Calculated properties

Formula, Space group, Functional, Result
Sr2Ca2Ni3C5, No. 12, r²SCAN, ε2^inter(0.5 eV) 9.3; ε2^inter(0.75 eV) 12; ε2^inter(1 eV) 16; ε2^inter(1.25 eV) 14; ε2^inter(1.5 eV) 10; ε2^inter(2 eV) 8.5
BiTiTeO6, No. 163, r²SCAN, shear modulus μ 61.0 GPa; elastic modulus (E) 160 GPa; Poisson ratio 0.31; mass per unit volume 6.63 g/cm³; incompressibility K 132 GPa; universal anisotropy index A^U 0.69
BaCu2SnSe3S, P1, r²SCAN+rVV10, electron DOS effective mass 0.27 m_0; effective conduction band density of states (300 K) 3.6e+18 cm^-3; gap to the next-higher conduction band 1.00 eV; hole eff. mass 0.65 m_0; effective hole mass for density of states calculations 1.1 m_0; Nv at 300 K 2.9e+19 cm^-3
IrBi4, I41/a, r²SCAN+rVV10, small-sphere absorption in water over the 400–700 nm range 12 μm²/μm³; small-sphere absorption in water over the 700–1350 nm range 4.4 μm²/μm³
BaAgAl, No. 14, r²SCAN, resistivity–mean free path product along the worst axis 48.4 ×10⁻¹⁶ Ω m²
Na3Br2Cl, No. 71, r²SCAN+rVV10, formation enthalpy -1.91 eV/atom
MgZrZn3, No. 63, r²SCAN, bulk modulus 86 GPa
Rb3MgH5, I4/mcm, r²SCAN, shear modulus μ 10.2 GPa; elastic modulus (E) 24.6 GPa; Poisson ratio 0.21; mass per unit volume 2.48 g/cm³; incompressibility K 14.0 GPa; universal anisotropy index A^U 0.18